Computed values

At the HSE06 level, the neutral point defect La_{Mg} (site 2 of 2) in Mg2La [#194] (supercell of 36 atoms) shows an electronic density of states near the Fermi level (within about 0.4 eV) of 0.858 states/eV per atom.
According to r2SCAN, a neutral Bi vacancy in SmBi2O4Br [P4/mmm] (32-atom cell) (remark: doubtful: the cell isn't fully relaxed) has an electronic density of states near the Fermi level (within about 0.4 eV) of 0.407 states/eV per atom, a spin polarization near E_F of 69.65 %, a net magnetic moment of the simulation cell (spin only) of 17.01 Bohr magnetons and a largest on-site spin moment of 4.669 Bohr magnetons.
According to r2SCAN, GdAuCu4 [#216] has an electronic density of states near the Fermi level (within about 0.4 eV) of 0.451 states/eV per atom, a spin polarization near E_F of -7.71 % and a largest on-site spin moment of 6.832 Bohr magnetons.
At the optPBE-vdW level, YMn2Si [#160] shows an electronic density of states near the Fermi level (within about 0.4 eV) of 0.809 states/eV per atom.
According to rVV10, the point defect Sb_{S} (site 7 of 7) in Mo3VS7Te [#6] (1 of 14 replaced) has an electronic density of states near the Fermi level (within about 0.4 eV) of 0.394 states/eV per atom.
At the PBEsol level, a neutral Nb interstitial in Nb4GaC2P [P-6m2] (32-atom cell) shows an electronic density of states near the Fermi level (within about 0.4 eV) of 0.357 states/eV per atom.
According to MGGAC, ordered Ta0.5Nb0.5Mo2P3 [#187] has an electronic density of states near the Fermi level (within about 0.4 eV) of 0.434 states/eV per atom.
According to r²SCAN+SOC, the neutral point defect V_{Pt} (13-fold site) in Pt2PdGe [#69] (supercell of 32 atoms) has an electronic density of states near the Fermi level (within about 0.4 eV) of 0.366 states/eV per atom.
According to HSE06, the point defect In_{Mg} in CaMgCu [#14] (1 of 8 replaced) has an electronic density of states near the Fermi level (within about 0.4 eV) of 0.457 states/eV per atom.
According to r²SCAN+rVV10, Ta2N [P-31m] has an electronic density of states near the Fermi level (within about 0.4 eV) of 0.352 states/eV per atom.
At the PBEsol level, Mo3PdSe8 [R-3] shows an electronic density of states near the Fermi level (within about 0.4 eV) of 0.601 states/eV per atom, a spin polarization near E_F of -13.03 %, a largest on-site spin moment of 1.012 Bohr magnetons and an energy relative to the composition-weighted average of PdSe2 and MoSe2 in their Pa-3 forms of -61.56 meV atom⁻¹.
At the PBEsol level, the point defect Nb_{W} (site 2 of 2) in W3Cr2N5 [#187] (1 of 12 replaced) shows an electronic density of states near the Fermi level (within about 0.4 eV) of 0.650 states/eV per atom.